Simulation summary

r²SCAN+U shifted to the HSE06 gap run on KLuFeO3 [Cmcm] finished: calculated onset above band gap = 0.62 eV, onset of direct absorption at 10 per μm = 4.57 eV, direct absorption at 589 nm = 0.00 per μm, efficiency of an ideal solar cell 0.5 μm thick by direct absorption = 4.8 %